Simulation summary

DFT-LDA run on TiAlRu2 (P4/mmm) finished: electronic DOS in a window of about ±0.2 eV centered on the Fermi energy = 0.634 states/eV per atom, average Fermi velocity = 3.866 10⁵ m/s